Computed values

PBEsol ΔSCF on r²SCAN+rVV10 geometries run on bare amorphous Al2O3, surface Al atom (bonded to 4 O, and to O of the adsorbate; 2.4 Å below the adsorbate-free surface's top heavy atom) beside intact adsorbed H2O, coverage 0.90 per nm² (remark: one small patch, and a learned potential made the glass; at best metastable, as a reacted form is lower) finished: EB(Al 2p3/2) − EB(substrate Al 2p3/2) = 0.35 eV